DFT results

Q: What does r2SCAN+rVV10 give for amorphous Al57Mg33Si10 oxide (remark: a learned potential made the glass)?
A: The Cahill-Watson-Pohl minimum thermal conductivity at T = 300 K is 1.4 W/(m K), the Cahill minimum lattice thermal conductivity κ_min at high temperature is 1.8 W/(m K), the longitudinal sound velocity v_l is 7.50 km s⁻¹ and the S-wave velocity is 4.16 km s⁻¹.

Task: estimate the r2SCAN+rVV10 result for amorphous germanium-tellurium-sulfur (32 at.% Ge, 20 at.% Te and 48 at.% S) (remark: a learned potential made the glass; its conductivities tend to be high).
Answer: Cahill-Watson-Pohl minimum thermal conductivity at T = 300 K 0.32 W/(m K), Cahill minimum lattice thermal conductivity κ_min at high temperature 0.33 W/(m K), longitudinal sound velocity v_l 2.63 km s⁻¹ and S-wave velocity 1.50 km s⁻¹

Task: estimate the r2SCAN+rVV10 result for a-Y16.4Hf16La9.7O31.9N26.1 (remark: a learned potential made the glass).
Answer: Cahill-Watson-Pohl minimum thermal conductivity at T = 300 K 0.77 W/(m K), Cahill minimum lattice thermal conductivity κ_min at high temperature 0.84 W/(m K), longitudinal sound velocity v_l 4.68 km s⁻¹ and S-wave velocity 2.36 km s⁻¹

Task: estimate the r2SCAN+rVV10 result for amorphous germanium-antimony-tellurium-selenium (24 at.% Ge, 28 at.% Sb, 23 at.% Te and 25 at.% Se) (remark: a learned potential made the glass; its conductivities tend to be high).
Answer: Cahill-Watson-Pohl minimum thermal conductivity at T = 300 K 0.28 W/(m K), Cahill minimum lattice thermal conductivity κ_min at high temperature 0.29 W/(m K), longitudinal sound velocity v_l 2.44 km s⁻¹ and S-wave velocity 1.31 km s⁻¹